DFT results

At the DFT (r2SCAN) level, Ba2Pd4Zn3In (P-4m2) shows a 5s-projected electron count per In site in the occupied bands of 1.5, an occupied In 5s band centre relative to EF of -5.43 eV, a 5p-projected electron count per In site in the occupied bands of 2.4 and an occupied In 5p band centre relative to EF of -2.77 eV. According to DFT (r2SCAN), FeNi15Zn4 (No. 123) has a 3d-projected electron count per Fe site in the occupied bands of 6.6, an occupied Fe 3d band centre relative to EF of -3.54 eV, a 3d-projected electron count per Ni site in the occupied bands of 8.9, an occupied Ni 3d band centre relative to EF of -1.97 eV, a 3d-projected electron count per Zn site in the occupied bands of 10 and an occupied Zn 3d band centre relative to EF of -7.27 eV. According to DFT (r2SCAN), Pd8SnBi2 (No. 71) has a 6s-projected electron count per Bi site in the occupied bands of 1.7, an occupied Bi 6s band centre relative to EF of -11.41 eV, a 6p-projected electron count per Bi site in the occupied bands of 3.1 and an occupied Bi 6p band centre relative to EF of -3.97 eV. According to DFT (r2SCAN), GaMo4Te4S4 (No. 216) has a 4s-projected electron count per Ga site in the occupied bands of 1.1, a Ga 4s-band center vs. VBM (occupied states) of -7.67 eV, a 4p-projected electron count per Ga site in the occupied bands of 2.0, a 4d-projected electron count per Mo site in the occupied bands of 5.2, a Mo 4d-band center vs. VBM (occupied states) of -2.55 eV and a 5s-projected electron count per Te site in the occupied bands of 1.7. At the r²SCAN+U level, CuNi2TeO6 (No. 1) shows a 3d-projected electron count per Cu site in the occupied bands of 9.2, a Cu 3d-band center vs. VBM (occupied states) of -3.63 eV, a 3d-projected electron count per Ni site in the occupied bands of 8.2, a Ni 3d-band center vs. VBM (occupied states) of -2.71 eV, a 5s-projected electron count per Te site in the occupied bands of 0.7 and a Te 5s-band center vs. VBM (occupied states) of -10.22 eV. According to DFT (r2SCAN), AgBi2InS5 (No. 36) has a 4d-projected electron count per Ag site in the occupied bands of 9.8, an Ag 4d-band center vs. VBM (occupied states) of -3.20 eV, a 6s-projected electron count per Bi site in the occupied bands of 1.9, a Bi 6s-band center vs. VBM (occupied states) of -10.59 eV, a 6p-projected electron count per Bi site in the occupied bands of 2.2 and a 5s-projected electron count per In site in the occupied bands of 0.9. At the DFT (r2SCAN) level, Li5ScPd6 (No. 65) shows a 3d-projected electron count per Sc site in the occupied bands of 1.7, an occupied Sc 3d band centre relative to EF of -2.86 eV, a 4d-projected electron count per Pd site in the occupied bands of 9.5 and an occupied Pd 4d band centre relative to EF of -2.80 eV. At the DFT (r2SCAN) level, Ba5Yb8Zn4O21 (No. 87) shows a 3d-projected electron count per Zn site in the occupied bands of 9.9, a Zn 3d-band center vs. VBM (occupied states) of -5.14 eV, a 2p-projected electron count per O site in the occupied bands of 5.1 and an O 2p-band center vs. VBM (occupied states) of -2.22 eV.